DFT results

formula; symmetry; functional; result; experiment
W₃TaTi; Cm, #8; r2SCAN; "plasma frequency ω_p 4.32 eV; r.m.s. Fermi speed 3.96 ×10⁵ m/s; bulk resistivity × electron mean free path 11.8 ×10⁻¹⁶ Ω m²; lowest Drude plasma frequency 4.17 eV; largest principal plasma frequency 4.50 eV; ρλ product along the best axis 11.2 ×10⁻¹⁶ Ω m²"; -
Ta₂MnCa₂O₈; C2/c, #15; r2SCAN+U; largest sphere-integrated spin magnetic moment 4.23 Bohr magnetons; -
TlKRb₂Cl₆; P2₁/c, #14; HSE06; "theoretical minimum direct band gap 3.99 eV; theoretical band gap with SOC 3.88 eV; theoretical E_g^dir (with SOC) 3.99 eV"; -
Ni₉TiSb₂; P4/mmm, #123; r2SCAN; "nearest-neighbour spacing d(Ni–Ni) 2.52 Å; nearest-neighbour Ti–Ni distance 2.52 Å; nearest-neighbour Ni–Sb distance 2.59 Å"; -
PbAtF; P4/nmm, #129; r2SCAN shifted to the HSE06 gap+SOC; "n_o(589 nm) 3.47; n_c(589 nm) 2.67"; -
In₉Fe₂Ba; P6/mmm, #191; r2SCAN; "number of 5p electrons per indium atom in filled states 2.1; occupied In 5p band center relative to the Fermi level -3.31 eV"; -
Sc₄YLa₃O₁₂; Pm, #6; r2SCAN; "nearest-neighbour Sc–O distance 2.08 Å; nearest-neighbour Y–O distance 2.26 Å; nearest-neighbour La–O distance 2.36 Å"; -
NbHfSc₁₄; Amm2, #38; r2SCAN; "electric field gradient (EFG) V_zz at hafnium nuclei -14.7 ×10²¹ V/m²; electric field gradient asymmetry η at the hafnium nucleus 0.90; magnitude of e²qQ/h at the Hf site 1200 MHz; highest Hf NQR frequency 235 MHz; electric field gradient (EFG) V_zz at niobium nuclei 4.51 ×10²¹ V/m²; electric field gradient asymmetry η at the niobium nucleus 0.80"; -
MoZrO₄; I4₁/amd, #141; r2SCAN+U; average spin moment per Mo atom including induced moments 2 Bohr magnetons; -
Ga₆NiY; P4/mmm, #123; r2SCAN; "C11 143 GPa; C12 50.1 GPa; C13 80.1 GPa; C33 134 GPa; C44 41.2 GPa; C66 35.8 GPa"; -
Sc4Pt2Sn; P63/mmc; r2SCAN; "number of 3d electrons per scandium atom in filled states 1.8; occupied Sc 3d band center relative to the Fermi level -2.28 eV; number of 5d electrons per platinum atom in filled states 9.0; occupied Pt 5d band center relative to the Fermi level -3.78 eV; number of 5s electrons per tin atom in filled states 1.4; occupied Sn 5s band center relative to the Fermi level -8.03 eV"; -
RhNi₂La₂; Immm, #71; r2SCAN; "mean Bader charge on lanthanum atoms 1.22 e; mean Bader charge on nickel atoms -0.65 e; mean Bader charge on rhodium atoms -1.13 e"; -
K₄OSe; P2₁/c, #14; r2SCAN+rVV10 shifted to the HSE06 gap; "refractive index n (λ → ∞) 1.78; high-frequency dielectric constant 3.18; refractive index at a wavelength of 589 nm 1.87; birefringence Δn at long wavelengths 0.032; birefringence Δn at 589 nm 0.044; direct absorption edge (α = 1 μm⁻¹) 2.65 eV"; -
Cu2HfS3; P21/m; r2SCAN; "m*_DOS (electrons) 2.6 m₀; effective density of states for electrons at room temperature 1.1e+20 cm⁻³; energy separation to the next conduction band 0.22 eV; effective mass of holes 0.69 m₀; m_dh* 0.90 m₀; N_v at room temperature 2.2e+19 cm⁻³"; -
Na3U3TaN8; R-3m; r2SCAN; "nearest-neighbour Ta–N distance 2.13 Å; nearest-neighbour U–N distance 2.23 Å; nearest-neighbour Na–N distance 2.64 Å"; -
Au₅Cu₃; Cmmm, #65; r2SCAN; "volume-normalized absorption cross section of a small nanosphere in water (400–700 nm) 29 μm²/μm³; volume-normalized absorption cross section of a small nanosphere in water (700–1350 nm) 1.5 μm²/μm³"; -
Sn₂CaRa₃O₆; P3̄m1, #164; r2SCAN; "energy above the convex hull 0.0 meV/atom; crystal binding energy relative to isolated atoms 4.97 eV/atom; calculated density 7.22 g/cc; formation energy per atom including spin-orbit coupling -2.462 eV/atom"; -
ScSO₄Cl; P4/nmm, #129; r2SCAN; average electron effective mass 2.00 m₀; -
Pu₂BiK₃Te₆; C2/m, #12; r2SCAN+rVV10; electron effective mass along the a axis 4.5 m₀; -
Mg₂SeS; P3m1, #156; r2SCAN; "number of 4p electrons per selenium atom in filled states 5.4; occupied Se 4p band center relative to the valence band maximum -1.28 eV; number of 3p electrons per sulfur atom in filled states 5.5; occupied S 3p band center relative to the valence band maximum -1.75 eV"; -
Mo₅GeB₂; I4/mcm, #140; r2SCAN; "average QTAIM atomic volume of Mo 13.9 Å3; average QTAIM atomic volume of Ge 15.2 Å3; average QTAIM atomic volume of B 9.1 Å3"; -
AlGaCoO₄; P4₁22, #91; r2SCAN+U; spacing between the uppermost valence band and the next one of like spin 0.00 eV; -
BaRhPt2Ga4; R-3m; r2SCAN; "spectral width of the hyperbolic regime 0.00 eV; mean imaginary dielectric constant ε₂ due to interband transitions at wavelengths of 800 to 2500 nm 26"; -
VFe2Ir; P4/mmm; HSE06; theoretical E_gap 0.00 eV; -
AlAu₂CuTe₄; I4̄2m, #121; r2SCAN+rVV10; bulk modulus B_0 62 GPa; -
Rb₂MnCl₄ (rubidium tetrachloromanganate(II)); I4/mmm, #139; HSE06; largest sphere-integrated Mn moment magnitude 4.46 Bohr magnetons; ordered moment 4.4 μB (tetragonal, for Mn, 4.2 K)
Pu₆UO₁₂; R3̄, #148; r2SCAN; magnetization M 1.58 μB per atom; -
C12H11ClN2O; P21; r2SCAN+rVV10; "effective mass of electrons at an angle of 3° to the normal of the (100) plane 16 m₀; electron effective mass m_e* along the b direction 43 m₀"; -
ZnNi₁₂Ge₃; P4/mmm, #123; r2SCAN; "mean Bader charge on nickel atoms -0.08 e; mean Bader charge on zinc atoms 0.32 e; mean Bader charge on germanium atoms 0.22 e"; -
Ag₄PtLa₅; P4/mmm, #123; r2SCAN; "reflectivity at 450 nm 45 %; reflectivity at 550 nm 54 %; reflectivity at 633 nm 47 %; reflectivity at 650 nm 48 %"; -
Ir₄RhCo; Cmc2₁, #36; r2SCAN; volume 13.7 Å3/atom; -
W₇V; R3̄m, #166; r2SCAN; enthalpy of formation -0.05 eV/atom; -